Calculated properties

At the LAK on r2SCAN geometries level, an O atom (bonded to 2 In and 2 Zn; 3.23 Å from the defect) at an O vacancy (charge 0; the missing O was bonded to 3 In and 1 Ga; nearest metals In at 2.0 Å, In at 2.1 Å, In at 2.3 Å, Ga at 2.6 Å and In at 3.5 Å) in amorphous In-Ga-Zn-O (In:Ga:Zn = 5:1:3) (remark: such values missed their lab check; a learned potential made the glass; it may ionize in a larger cell) shows a ¹⁷O NMR quadrupolar coupling parameter C_Q of -2.64 MHz.
According to HSE06 + one-dimensional multiphonon theory, Bi on Si's site in β-Si3N4 in P63/m (net spin 0 μB at charge -1 and 1 μB at charge -2) (remark: it has rearranged away from the named sites; other routes probably dominate; such values missed their lab check badly, and real capture can be far faster) has a direct multiphonon electron capture cross-section at 300 K, charge state -1 of 1.6e-20 cm², a direct multiphonon electron capture cross-section at 150 K, charge state -1 of 2.8e-21 cm², a direct multiphonon electron capture cross-section at 450 K, charge state -1 of 3.3e-20 cm², a direct multiphonon electron capture coefficient at 300 K for the defect in charge state -1 of 2.2e-13 cm³/s and an Ea of the electron capture cross section around 300 K, defect initially in charge state -1 of 0.05 eV.
At the harmonic transition-state theory on r2SCAN+rVV10//rev-vdW-DF2 level, the reaction cyclo[CH(SiI3)CHCHCHCH]* → (Cp)* + SiI3* on Si-terminated MnP-type RhSi(011) (axes b < a < c) (remark: the same calculation in rev-vdW-DF2 missed its lab check on barriers; a reactant or product has no intact minimum) shows a decadic logarithm of the forward rate coefficient in s⁻¹ at 200 °C of 0.0, a decadic logarithm of the forward rate coefficient in s⁻¹ at 300 °C of 2.5, a decadic logarithm of the forward rate coefficient in s⁻¹ at 400 °C of 4.3 and a base-10 logarithm of the reactive sticking coefficient at 300 °C of 0.0.
According to r2SCAN-D4//ωB97X-D3(BJ), the gas-phase dissociative electron attachment e⁻ + GaMe2I → GaMe2⁻ + I (remark: not checked against measurements) has a thermochemical onset at 0 K of 2.53 eV.